First-principles data

At the r²SCAN+rVV10//rev-vdW-DF2 level, TaBr5* + Al* → TaBr4* + AlBr* on Al-terminated Al3Ta(110) with an Al precoverage of 17.2 per nm² (A = 1.4 nm²) (remark: the same calculation in rev-vdW-DF2 missed its lab check on clean surfaces' barriers; the saddle has no imaginary mode on a rigid slab; the clean surface was searched harder than the layer) shows a TS energy shift, covered minus clean surface, gas-referenced of 0.93 eV.

According to rev-vdW-DF2, the reaction Rh(C2H4)2(acac)* → Rh(CH3C(O)CHC(CH2)O)(C2H4)2* + H* on Rh(211) precovered with 4.5 Si per nm² (1.78 nm² cell, acac: acetylacetonate) (remark: this method missed its lab check on clean surfaces' barriers; it binds differently on the clean surface) has a TS energy shift, covered minus clean surface, gas-referenced of 0.08 eV.

At the RPBE//rev-vdW-DF2 level, Ni(CO)4(ads) → Ni(CO)3(ads) + CO(ads) on NiSi(111) (Ni/Si termination, Ni precoverage 7.8 nm⁻²) (A = 1.16 nm²) (remark: the saddle is mainly another motion than the bond's breaking; the clean surface's value is doubtful) shows a TS energy shift, covered minus clean surface, gas-referenced of -1.93 eV.

At the rev-vdW-DF2 level, the reaction Al(CH3)2Cl* → Al(CH3)Cl* + CH3* on Al/Sc-terminated Al3Sc(111) precovered with 2.5 acac per nm² (2.03 nm² cell, acac: acetylacetonate) (remark: this method missed its lab check on clean surfaces' barriers; the barrier may be too high, as the path starts above the reactants' lowest state; it binds differently on the clean surface; the clean surface's cell may differ in width) shows a TS energy shift, covered minus clean surface, gas-referenced of 0.80 eV.

At the rev-vdW-DF2 level, the decomposition of surface-bound SiCl4 to surface-bound SiCl3 and Cl on Si-terminated PtSi(011) (b < a < c) bearing an Pt precoverage of 17.7 per nm² (A = 1.58 nm²) (remark: this method missed its lab check on clean surfaces' barriers; the saddle is mainly another motion than the bond's breaking; it binds differently on the clean surface) shows a TS energy shift, covered minus clean surface, gas-referenced of -0.55 eV.

According to optB88-vdW//rev-vdW-DF2, the reaction RuCl2(CO)3* → RuCl2(CO)2* + CO* on Al-terminated RuAl(100) precovered with 13.0 H per nm² (1.07 nm² cell) (remark: the same calculation in rev-vdW-DF2 missed its lab check on clean surfaces' barriers; the barrier may be too high, as the path starts above the reactants' lowest state; the layer rearranges into a higher form than its reference, and a lower one may exist; the clean surface's value is doubtful) has a TS energy shift, covered minus clean surface, gas-referenced of -0.32 eV.

According to RPBE//rev-vdW-DF2, the surface reaction CH3CH(CH3)OH_ads → CH3CH(CH3)O_ads + H_ads on Ru(0001) with 2.9 × 10¹⁴ cm⁻² of preadsorbed CH2CHCH2 (A = 1.02 nm²) (remark: it binds differently on the clean surface) has a TS energy shift, covered minus clean surface, gas-referenced of 0.33 eV.

At the optB88-vdW//rev-vdW-DF2 level, the reaction Ir(cod)(Cp)* → Ir(Cp)* + cod* on Ir(111) precovered with 7.4 O per nm² (1.61 nm² cell, cod: 1,5-cyclooctadiene) (remark: the same calculation in rev-vdW-DF2 missed its lab check on clean surfaces' barriers; DFT didn't follow the whole path; the clean surface's value is doubtful) shows a TS energy shift, covered minus clean surface, gas-referenced of -0.91 eV.

According to r²SCAN+rVV10//rev-vdW-DF2, the reaction Co(CH2CHCH2)(CO)3* → Co(CH2CHCH)(CO)3* + H* on Si-terminated CoSi2(111) precovered with 16.1 Si per nm² (1.49 nm² cell) (remark: the same calculation in rev-vdW-DF2 missed its lab check on clean surfaces' barriers; the barrier may be too low, as DFT didn't follow the whole path; it binds differently on the clean surface) has a TS energy shift, covered minus clean surface, gas-referenced of 0.36 eV.

According to optB88-vdW//rev-vdW-DF2, dissociation of adsorbed SiH2I2 into SiHI2* and H* on Si-terminated NiSi2(111) bearing 1.7 PF3 per nm² (A = 1.15 nm²) (remark: the same calculation in rev-vdW-DF2 missed its lab check on clean surfaces' barriers; it binds differently on the clean surface) has a TS energy shift, covered minus clean surface, gas-referenced of -0.15 eV.

According to r²SCAN+rVV10//rev-vdW-DF2, SiH3Cl(ads) → SiH2Cl(ads) + H(ads) on acac-precovered (2.6 nm⁻²) Co/Si-terminated CoSi(100) (1.56 nm² cell, acac: acetylacetonate) (remark: the same calculation in rev-vdW-DF2 missed its lab check on clean surfaces' barriers; the barrier may be too high, as the path starts above the reactants' lowest state; the slab's lower magnetic state isn't used; the clean surface's cell may differ in width) has a TS energy shift, covered minus clean surface, gas-referenced of 1.08 eV.

At the r²SCAN+rVV10//rev-vdW-DF2 level, CH3 loss from Al(CH3)3* to give Al(CH3)2* and CH3* on Mo(321) with a pre-existing adlayer of 7.2 CH3 per nm² (A = 1.11 nm²) (remark: the same calculation in rev-vdW-DF2 missed its lab check on clean surfaces' barriers; the saddle has no imaginary mode on a rigid slab; the layer rearranges into a higher form than its reference, and a lower one may exist; the search may have missed a lower arrangement of the layer; it binds differently on the clean surface; the clean surface's value is doubtful) shows a TS energy shift, covered minus clean surface, gas-referenced of 2.88 eV.

At the rev-vdW-DF2 level, SiH2I2(ads) → SiHI2(ads) + H(ads) on Si-terminated tetragonal MoSi2(112), PF3-precovered at 4.0 nm⁻² (A = 1.24 nm²) (remark: this method missed its lab check on clean surfaces' barriers; the layer has a lower arrangement that the search missed; the surface itself rearranges; the layer rearranges into a lower form than its reference; the search may have missed a lower arrangement of the layer; the clean surface was searched harder than the layer; only an estimate, as no saddle converged) shows a TS energy shift, covered minus clean surface, gas-referenced of 1.03 eV.

According to rev-vdW-DF2, the reaction Ni(CH2CHCH2)(Cp)* → Ni(CH2CHCH)(Cp)* + H* on Al/Ni-terminated NiAl(110) precovered with 12.8 Al per nm² (A = 0.94 nm²) (remark: this method missed its lab check on clean surfaces' barriers; the surface itself rearranges; the clean surface was searched harder than the layer; it binds differently on the clean surface) has a TS energy shift, covered minus clean surface, gas-referenced of -1.37 eV.

According to r²SCAN+rVV10//rev-vdW-DF2, the reaction Ti(N(CH3)2)2Cl2* → Ti(N(CH3)2)2Cl* + Cl* on Si-terminated C54-TiSi2(111) precovered with 5.1 I per nm² (A = 1.36 nm²) (remark: the same calculation in rev-vdW-DF2 missed its lab check on clean surfaces' barriers; the barrier may be too high, as the path starts above the reactants' lowest state; the layer rearranges into a higher form than its reference, and a lower one may exist; it binds differently on the clean surface) has a TS energy shift, covered minus clean surface, gas-referenced of 0.60 eV.

At the rev-vdW-DF2 level, the reaction SiH4* + F* → SiH3* + HF* on Si-terminated MnP-type RhSi(011) (axes b < a < c) precovered with 10.1 F per nm² (A = 1.58 nm²) (remark: this method missed its lab check on clean surfaces' barriers; the layer has a lower arrangement that the search missed; the barrier may be too high, as the path starts above the reactants' lowest state; the surface itself rearranges; the layer rearranges into a lower form than its reference; may include a further rebuilding of the surface; it binds differently on the clean surface; the clean surface's value is doubtful) shows a TS energy shift, covered minus clean surface, gas-referenced of 1.84 eV.